Simulation summary

Experiment gives SiP (Cmc21) a formation enthalpy of -61.9 kJ/mol (298 K). We ran rev-vdW-DF2 on SiP (space group P63mc) and found that its energy of formation is 0.05 eV per atom.
When AgGaS2 (I-42d) is measured, the formation enthalpy is -302.8 kJ/mol (298 K, EMF). When chalcopyrite AgGaS<sub>2</sub> is calculated with MS-PBEl (remark: doubtful: it includes the strain energy of another functional's geometry), the energy of formation is -0.45 eV per atom.
We ran PET-MAD-S 1.6 (machine-learned potential) on ordered ZnSn<sub>0.25</sub>Ge<sub>0.75</sub>N<sub>2</sub> (space group P1) and found that its energy of formation is -0.30 eV per atom.
We ran DFT-PBEsol on CaLa<sub>2</sub>Zn<sub>3</sub> (space group P4/mmm) and found that its energy of formation is -0.25 eV per atom.
When Zr<sub>3</sub>PtNi<sub>2</sub>Zn<sub>3</sub> (space group P-62m) is calculated with AM05, the energy of formation is -0.57 eV per atom.
When CdPb2SeTe2 (space group I-4m2) is calculated with DFT (r2SCAN), the energy of formation is -0.40 eV per atom.
When AuInSe2 (space group R3m) is calculated with DFT-PBEsol, the energy of formation is -0.12 eV per atom.
When ZrRu<sub>3</sub>C (space group Pm-3m) is calculated with optB86b-vdW, the energy of formation is -0.36 eV per atom.
We ran DFT (r2SCAN) on ordered In<sub>0.5</sub>Al<sub>0.25</sub>Ga<sub>0.25</sub>Te (space group Cm) and found that its energy of formation is -0.40 eV per atom.
We ran DFT-PBEsol on BaAsH (space group P2<sub>1</sub>/m) and found that its energy of formation is -0.75 eV per atom.
When CsNa<sub>2</sub>I<sub>3</sub> (space group P-3m1) is calculated with hybrid DFT (HSE06), the energy of formation is -1.54 eV per atom.
When Lu<sub>2</sub>S<sub>2</sub>Se (space group Immm) is calculated with rev-vdW-DF2, the energy of formation is -2.12 eV per atom.
We ran SCAN+rVV10 on Ta2PdRh3Al2 (space group I4mm) and found that its energy of formation is -0.91 eV per atom.
We ran DFT (r2SCAN) on MgSc<sub>2</sub>O<sub>4</sub> (space group R3m) and found that its energy of formation is -3.55 eV per atom.
We ran PET-OMat-S (machine-learned potential) on V<sub>2</sub>MnFeRu<sub>4</sub> (space group I4/mmm) and found that its energy of formation is -0.11 eV per atom.
When Li2GeF6 (space group P-31m) is calculated with RPA@r²SCAN, the energy of formation is -2.90 eV per atom.